DFT results

Calculations on Hg1 Pb1 Se1 (space group P3m1, trigonal) with r²SCAN yield a lowest ω_opt(Γ) (< 0 if imaginary) of 45.81 1/cm.

With GGA-PBEsol, we obtain for BeAl2P2 (space group P63/mmc) a lowest ω_opt(Γ) (< 0 if imaginary) of 11.61 1/cm.

With SevenNet-0 (machine-learned potential), we obtain for Bi2LaAlO6 (space group P4/mmm) a lowest ω_opt(Γ) (< 0 if imaginary) of -303.0 1/cm.

Calculations on Pt9AuSn2 (space group P4/mmm) with HSE yield a lowest ω_opt(Γ) (< 0 if imaginary) of 42.45 1/cm.

Calculations on Co6 Fe1 Ge1 (space group P-6m2, hexagonal) with PET-OMat-S (machine-learned potential) yield a lowest ω_opt(Γ) (< 0 if imaginary) of 126.7 1/cm.

Calculations on Pd8 Sn3 (space group C2/m, monoclinic) with r²SCAN yield a lowest ω_opt(Γ) (< 0 if imaginary) of 46.97 1/cm.

With GGA-PBEsol, we obtain for Ag6 Co1 (space group R-3, rhombohedral) a lowest ω_opt(Γ) (< 0 if imaginary) of 94.47 1/cm.

With SevenNet-0 (machine-learned potential), we obtain for LiTiSn2O6 (space group I4/m) a lowest ω_opt(Γ) (< 0 if imaginary) of -239.6 1/cm.

Calculations on gallium vanadate (GaVO4) (space group Pnc2, orthorhombic) with GGA-PBEsol yield a lowest ω_opt(Γ) (< 0 if imaginary) of 137.9 1/cm, an average electronic part of the relative permittivity of 7.051 and a long-wavelength refractive index n∞ averaged over polarisation directions of 2.655.

Calculations on C1 Mo1 Nb1 Sn1 (space group P-3m1, trigonal) with PET-OMAD-S (machine-learned potential) yield a lowest ω_opt(Γ) (< 0 if imaginary) of 65.62 1/cm.

With PET-OMat-S (machine-learned potential), we obtain for Ca2 Hf1 Se4 (space group P2_1/m, monoclinic) a lowest ω_opt(Γ) (< 0 if imaginary) of -57.34 1/cm.

Calculations on Al4 B3 N6 P1 (space group R3m, rhombohedral) with PET-OMat-S (machine-learned potential) yield a lowest ω_opt(Γ) (< 0 if imaginary) of 76.37 1/cm.

Calculations on InBi (space group P4/nmm) with r²SCAN (remark: doubtful: it relaxed to a cell whose proportions differ from the given one's by over 8%) yield a lowest ω_opt(Γ) (< 0 if imaginary) of 37.82 1/cm.

With rev-vdW-DF2, we obtain for Hg1 P2 (space group R3m, rhombohedral) a lowest ω_opt(Γ) (< 0 if imaginary) of 24.60 1/cm.

Calculations on C6H14O5 (space group C2) (at 6 GPa) with HSE06+D3(BJ) yield a lowest ω_opt(Γ) (< 0 if imaginary) of 77.76 1/cm.

With r2SCAN+D3(BJ), we obtain for C8H12O4 (space group P-1) (at 6 GPa) a lowest ω_opt(Γ) (< 0 if imaginary) of 101.9 1/cm.

Calculations on Hg4 Se1 Te4 Zn1 (space group I-4m2, tetragonal) with PET-OMAD-S (machine-learned potential) yield a lowest ω_opt(Γ) (< 0 if imaginary) of 15.36 1/cm.

Calculations on Nb3C2 (space group Cmcm) with SevenNet-l3i5 (machine-learned potential) yield a lowest ω_opt(Γ) (< 0 if imaginary) of -191.5 1/cm.

With MACE-MPA-0 (machine-learned potential), we obtain for As1 Bi1 Cs3 Na2 Rb1 (space group P3m1, trigonal) a lowest ω_opt(Γ) (< 0 if imaginary) of 27.80 1/cm.

With PET-OMat-S (machine-learned potential), we obtain for Ti2WGe2 (space group P4/mbm) a lowest ω_opt(Γ) (< 0 if imaginary) of 86.48 1/cm.

With GGA-PBEsol, we obtain for Ga2 Li2 S6 Si1 (space group Cc, monoclinic) a lowest ω_opt(Γ) (< 0 if imaginary) of 51.88 1/cm, an average electronic part of the relative permittivity of 5.220 and a long-wavelength refractive index n∞ averaged over polarisation directions of 2.285.

With r²SCAN, we obtain for N1 Sn1 Ti3 (space group Cmcm, orthorhombic) a lowest ω_opt(Γ) (< 0 if imaginary) of 99.92 1/cm.

Calculations on As3 Ge2 P1 Zn2 (space group C2, monoclinic) with SevenNet-l3i5 (machine-learned potential) yield a lowest ω_opt(Γ) (< 0 if imaginary) of 53.99 1/cm.

Calculations on Lu2 N3 O1 Ta1 (space group Immm, orthorhombic) with HSE yield a lowest ω_opt(Γ) (< 0 if imaginary) of -266.6 1/cm.

With PET-OMAD-S (machine-learned potential), we obtain for Au1 Ge1 Pb2 Sr1 (space group I4mm, tetragonal) a lowest ω_opt(Γ) (< 0 if imaginary) of 39.15 1/cm.

Calculations on Bi6 La1 Y5 (space group C2/m, monoclinic) with PET-MAD-S 1.6 (machine-learned potential) yield a lowest ω_opt(Γ) (< 0 if imaginary) of 38.13 1/cm.

With PET-OMat-S (machine-learned potential), we obtain for Ag1 Cu2 Sn4 (space group C2/m, monoclinic) a lowest ω_opt(Γ) (< 0 if imaginary) of 41.56 1/cm.

With PET-OMAD-S (machine-learned potential), we obtain for WZnAl2 (space group I4/mmm) a lowest ω_opt(Γ) (< 0 if imaginary) of 121.2 1/cm.

With GGA-PBEsol, we obtain for PdIn5 (space group P4/mmm) a lowest ω_opt(Γ) (< 0 if imaginary) of 56.21 1/cm.

With r²SCAN, we obtain for lonsdaleite (carbon) (space group P6_3/mmc, hexagonal) a lowest ω_opt(Γ) (< 0 if imaginary) of 541.2 1/cm.

Calculations on Cu5 Pt3 (space group P4/mmm, tetragonal) with SevenNet-l3i5 (machine-learned potential) yield a lowest ω_opt(Γ) (< 0 if imaginary) of 76.69 1/cm.

Calculations on lithium indium oxide (LiInO2) (space group R-3m, rhombohedral) with LDA yield a lowest ω_opt(Γ) (< 0 if imaginary) of -136.1 1/cm.